Computed values

Calculations on annealed fcc Rh(111) surface with 8.0 randomly deposited C atoms per nm² (averaged over 2 configurations, surface cell area 100 Å²) with r2SCAN (remark: not checked against measurements) yield a k∥-conserving fraction of electron reflection of 0.29 and a fraction of electrons undergoing interband reflection of 0.51.
Calculations on an O atom (neighbours Ga at 1.79 Å (which has 4 O), Zn at 1.90 Å (5 O), Zn at 2.05 Å (5 O)) in InGaZnO4 (amorphous) (undefected host, quenched structure no. 3, broadening width 1 eV, energies corrected to reproduce the experimental peak in ZnO) with r²SCAN with a full core hole (remark: such values missed their lab check; a learned potential made the glass) yield a rising-edge energy at 0.25 Mb in the O K-edge absorption spectrum of 531.82 eV, an E_centroid (O K-edge XAS, 528–548 eV) of 538.82 eV, a location of the 1st of 4 maxima in the O K-edge absorption cross-section of 534.2 eV, a position of the 2nd of 4 oxygen K-edge absorption peaks of 539.0 eV, an O K-edge photoabsorption peak location (no. 3 of 4) of 542.9 eV and an O K-edge XAS peak position (4th of 4 peaks) of 544.9 eV.
Calculations on an O atom (in HO2; bonded to O, and to 2 Zr of the surface; accepting an H bond from O) of reacted H2O2 (split into HO2 (on Zr) and H (on O)) on hydroxylated monoclinic ZrO2(-111), with 4.5 bridging OH per nm² (coverage 0.75 per nm²) with r²SCAN ΔSCF on r²SCAN+rVV10 geometries (remark: not checked against measurements; other products may be lower; less sure, as electrons probably drifted into a level that the hole pulls down) yield an O 1s binding energy shift relative to the O atom bonded to H and O in gas-phase H2O2 of -3.97 eV and a final-state (screening) part of the O 1s shift (relative to O bonded to H and O in gaseous H2O2) of -3.25 eV.
Calculations on an arsenic dopant on an oxygen site in zircon-type HfSiO4 with DD-RSH-CAM (remark: this method missed its lab check) yield a (+3/+1) thermodynamic transition level above the valence band edge of 3.88 eV, a (+3/+1) thermodynamic transition level below the conduction band edge of 4.98 eV, a (+1/0) thermodynamic transition level above the valence band edge of 4.41 eV, a (+1/0) thermodynamic transition level below the conduction band edge of 4.45 eV, a (0/-1) thermodynamic transition level above the valence band edge of 5.42 eV and a (0/-1) thermodynamic transition level below the conduction band edge of 3.44 eV.
Calculations on NiAs2 (Pbca) (r2SCAN structure, axes a < b < c) with HSE06 yield a Fermi velocity averaged over the Fermi surface of 4.53 ×10⁵ m/s.
With transition-state theory on rev-vdW-DF2//r²SCAN+rVV10, we obtain for the reaction [C4H9S]* + Ru(PhEt)(Et-chd) → [C4H9S]Ru(PhEt)* + Et-chd (Ru(PhEt)(Et-chd) = (1-ethyl-1,4-cyclohexadiene)(ethylbenzene)ruthenium) at a full inhibitor layer of butanethiol (bound by BuSH → C4H9S* + ½ H2; 5.7 per nm²), less one molecule per cell, on clean Ru(0001) surface (1.57 nm² periodic slab, gas held at 10 Pa) (remark: not checked against measurements; a structure isn't fully relaxed; from a constrained structure, not a true saddle; its electronic state is in doubt; the final products' energy is unknown; with estimated vibrations) a log10(r_net / s⁻¹) per site at 150 °C, competing reactions neglected of -57.2, a log10(r_net / s⁻¹) per site at 250 °C, competing reactions neglected of -46.3 and a log10(r_net / s⁻¹) per site at 350 °C, competing reactions neglected of -38.9.
Calculations on nitrogen at an interstitial site in anatase TiO2 with r2SCAN (remark: the spin is unsure; a lower state may be missing) yield an unpaired electron count at charge +5 of 0.0, an unpaired electron count at charge +3 of 0.0, an unpaired electron count at charge +2 of 1, an unpaired electron count at charge +1 of 0.0 and an unpaired electron count at charge -1 of 0.0.
With RPBE + dilute-defect thermodynamics, we obtain for Si vacancy in Ta2Si (I4/mcm) (remark: the same calculation in r2SCAN missed its lab check on diffusion in compounds) an apparent defect formation energy at 300 °C, stoichiometric composition of 2.42 eV, an Arrhenius formation energy at 300 °C in Si-rich material (0.2 at.% excess Si) of 4.03 eV and an Arrhenius formation energy at 300 °C in Ta-rich material (0.2 at.% excess Ta) of 0.19 eV.
With ωB97M-V//ωB97X-D3(BJ), we obtain for the gas-phase dissociation GeMe2Cl⁺ → GeMeCl⁺ + CH3 (remark: not checked against measurements) a ΔE_diss(0 K) of 3.55 eV.
With ωB97M-V//ωB97X-D3(BJ), we obtain for the gas-phase dissociative electron attachment e⁻ + MoO2Cl(NMe2) → MoO2(NMe2) + Cl⁻ (remark: not checked against measurements) a thermochemical onset at 0 K of 0.67 eV.
With r²SCAN+rVV10//rev-vdW-DF2, we obtain for Ru(acac)2(CO)2 adsorbed on Al-terminated RuAl(100) (acac: acetylacetonate) (remark: the same calculation in rev-vdW-DF2 missed its lab check on binding energies) a harmonic Gibbs free energy of adsorption at 10 Pa and 200 °C of -2.16 eV, a harmonic Gibbs free energy of adsorption at 10 Pa and 300 °C of -1.78 eV and a harmonic Gibbs free energy of adsorption at 10 Pa and 400 °C of -1.41 eV.
Calculations on an O atom (bonded to 2 Ga and 2 Zn; 3.77 Å from the defect) at interstitial H (charge +1; as a hydroxyl; nearest metals Ga at 2.5 Å, Ga at 2.5 Å, In at 2.6 Å, Ga at 2.9 Å and Ga at 3.3 Å) in a-InGaZnO (In:Ga:Zn = 1:2:1) with HSE06 on r²SCAN geometries (remark: such values missed their lab check; a learned potential made the glass) yield a C_Q(¹⁷O) of -2.81 MHz.